* BaBeO8Si3 (P3, no. 143): r²SCAN calculated energy band gap 4.33 eV
* AuB4Nb3 (P-6m2, no. 187): the learned potential PET-MAD energy above the crystal of the most stable alternative structure found, with both relaxed and evaluated by a machine-learned potential 22 meV per atom
* BeC2Li2N4 (I-42d, no. 122): DD-r²SCANH lowest direct band-to-band transition energy minus band gap in DD-r2SCANH 0.09 eV
* Cl6PbPt (R-3m, no. 166): r²SCAN+rVV10 volumetric mass density 4.81 g cm⁻³, E_hull (compound itself excluded from the hull) 70 meV per atom, cohesive energy Ec 3.07 eV/atom
* CaHN (R3m, no. 160): r²SCAN highest piezoelectric coupling k² for thickness-longitudinal vibration 5.0 %, maximum longitudinal piezoelectric strain coefficient 18.2 pC/N, e33,max 1.26 C m⁻², largest transverse piezoelectric stress coefficient e31,f of a film clamped in plane 1.92 C m⁻², largest g33 over all crystal orientations 73.6 mV m/N, maximum energy harvesting figure of merit e31,f²/ε 17.4 GPa
* CaPa2N4 (Cmcm): r²SCAN volumetric mass density 8.49 g cm⁻³, E_hull (compound itself excluded from the hull) 111 meV per atom, cohesive energy Ec 6.56 eV/atom
* CaK4O4Zn (I222, no. 23), temperature: 300: Boltzmann equation in PET-MAD (on a structure that the potential relaxed and DFT didn't) phonon mean-free-path at a normalised accumulated thermal conductivity of 0.5 at room temperature (Peierls–Boltzmann equation, ML interatomic potential) 2.1 nm
* ordered TlI1.5Br0.5 (P4/mmm, no. 123): r²SCAN+rVV10 calculated smallest direct gap 1.77 eV
* SbTe4Y (P4mm, no. 99): r²SCAN+D4 net magnetic moment μ 0.00 μB/atom
* Cs2CrSnCl6 (I4/mmm): HSE06 maximum local moment m_max 3.48 μ_B, magnetization 0.15 T, energy change from FM to the most stable non-FM ordering -1 meV per magnetic atom
* AsLaPtSr (R3m, no. 160): r²SCAN+rVV10 ΔEf -1.24 eV/atom
* CdKSb (Pnma, no. 62): HSE06+D3 ΔEf -0.49 eV/atom
* ordered As2Te1.5S1.5 (P-1, no. 2): r²SCAN+rVV10 net magnetic moment μ 0.00 μB/atom
* Al5Mo (P6_322, no. 182): r²SCAN volumetric mass density 4.22 g cm⁻³, E_hull (compound itself excluded from the hull) -15 meV per atom, cohesive energy Ec 4.20 eV/atom, DOS at EF 0.16 per eV per atom [observed: Al5Mo (phase not stated): density 3.981 g/cm³ (X-ray)]
* NaPtRa7 (I4mm, no. 107): GGA-PBEsol logarithmically averaged phonon energy ħω_log 3.8 meV, electron–phonon coupling constant times mean square phonon energy 7 meV²
* CdSb2Yb2 (Cmc2_1, no. 36): r²SCAN+rVV10 ΔEf -0.92 eV/atom
* Mo2ReTc (P4_2/mmc, no. 131): r²SCAN net magnetic moment μ 0.00 μB/atom
* CaF2H2Sr (P2_1/m, no. 11): optB86b-vdW ΔEf -2.34 eV/atom
* LaPbTe (P4/nmm, no. 129): GGA-PBE average volume per atom 32.9 Å^3/atom
* Be2F6KNa (C2/c, no. 15): r²SCAN, of the electrons alone, at long wavelengths linear birefringence 0.007, refractive index n 1.366
* GeTiV (P4/nmm, no. 129): r²SCAN average volume per atom 14.9 Å^3/atom
* ScAsSe (P4/nmm): rev-vdW-DF2 ΔEf -1.29 eV/atom
* Ho2S2Se (Immm, no. 71): phonons at Γ and the response to a field (PBEsol) DC dielectric constant specified in the AMSET settings 15.0, effective polar optical phonon energy ħω_po 31 meV
* Nowotny–Juza LiNZn: r²SCAN with independent particles and rev-vdW-DF2's gap, where absorption reaches 1 per μm photon energy at α = 1 × 10⁴ cm⁻¹ 0.70 eV